compound & symmetry & method & remark & ΔEf [eV atom⁻¹] \\
\hline
MgPb3SnTe5 & R3m & DFT-PBEsol & - & -0.44 \\
Cs4CrSiBr12 & R-3m, rhombohedral & r²SCAN+rVV10 & doubtful: it includes the strain energy of another functional's geometry & -1.60 \\
In5AlAs4Sb2 & P3m1, trigonal & DFT (LDA) & doubtful: it includes the strain energy of another functional's geometry & -0.16 \\
Li2NbVS4 & P-6m2, hexagonal & hybrid DFT (HSE06) & doubtful: it includes the strain energy of another functional's geometry & -1.37 \\